{"formula": "Mo/Mo(110), single adatom at a close-packed step with alternating Mo and Zn edge atoms", "xc": "transition-state theory on r²SCAN+rVV10", "remark": "this method missed its lab check on barriers; the adatom is metastable, as it's lower once it enters or rearranges the surface; the slab's magnetism may be an artefact; the added element's arrangement is assumed; the prefactor is assumed, and may be tenfold off", "exchange rate per path for step descent at 25 °C [s⁻¹]": 2700, "exchange rate per path for step descent at 100 °C [s⁻¹]": 160000, "exchange rate per path for step descent at 250 °C [s⁻¹]": 1.7e+07, "exchange rate per path for step descent at 400 °C [s⁻¹]": 2.3e+08}
{"formula": "single Rh adatom at an A-type step on Rh(111) with 50% Bi in the edge row, at every other site", "xc": "transition-state theory on RPBE with PBEsol's prefactor", "remark": "the same calculation in r2SCAN+rVV10 missed its lab check on barriers; the adatom is metastable, as it's lower once it enters or rearranges the surface; the added element's arrangement is assumed; the prefactor is assumed, and may be tenfold off", "exchange rate per path for step descent at 25 °C [s⁻¹]": 3.6e+08, "exchange rate per path for step descent at 100 °C [s⁻¹]": 2e+09, "exchange rate per path for step descent at 250 °C [s⁻¹]": 1.4e+10, "exchange rate per path for step descent at 400 °C [s⁻¹]": 4.2e+10}
{"formula": "lone Mo adatom at a square-microfaceted A step on Cu(111)", "xc": "transition-state theory on RPBE with r²SCAN+rVV10's prefactor", "remark": "the same calculation in r2SCAN+rVV10 missed its lab check on barriers; the adatom is metastable, as it's lower once it enters or rearranges the surface; the prefactor is assumed, and may be tenfold off", "exchange rate per path for step descent at 25 °C [s⁻¹]": 1.5e+08, "exchange rate per path for step descent at 100 °C [s⁻¹]": 9e+08, "exchange rate per path for step descent at 250 °C [s⁻¹]": 6.8e+09, "exchange rate per path for step descent at 400 °C [s⁻¹]": 2.1e+10}
{"formula": "one adsorbed Ru atom at a B-type step (triangular, {111}-like step face) on Ru(0001)", "xc": "transition-state theory on RPBE with PBEsol's prefactor", "remark": "the same calculation in r2SCAN+rVV10 missed its lab check on barriers; functionals disagree on its spin; the prefactor is assumed, and may be tenfold off", "exchange rate per path for step descent at 25 °C [s⁻¹]": 900, "exchange rate per path for step descent at 100 °C [s⁻¹]": 76000, "exchange rate per path for step descent at 250 °C [s⁻¹]": 1.2e+07, "exchange rate per path for step descent at 400 °C [s⁻¹]": 2e+08}
{"formula": "single Ir adatom at a B-type step on Ir(111) with Ag in every other edge site", "xc": "transition-state theory on r²SCAN+rVV10", "remark": "this method missed its lab check on barriers; the adatom is metastable, as it's lower once it enters or rearranges the surface; the added element's arrangement is assumed; the prefactor is assumed, and may be tenfold off", "exchange rate per path for step descent at 25 °C [s⁻¹]": 11000, "exchange rate per path for step descent at 100 °C [s⁻¹]": 510000, "exchange rate per path for step descent at 250 °C [s⁻¹]": 4.2e+07, "exchange rate per path for step descent at 400 °C [s⁻¹]": 4.9e+08}
{"formula": "a single Ir adatom at an A step (with a square microfacet) of Co(0001)", "xc": "transition-state theory on r²SCAN+rVV10 with RPBE's prefactor", "remark": "this method missed its lab check on barriers; the prefactor is assumed, and may be tenfold off", "exchange rate per path for step descent at 25 °C [s⁻¹]": 2e+10, "exchange rate per path for step descent at 100 °C [s⁻¹]": 4.9e+10}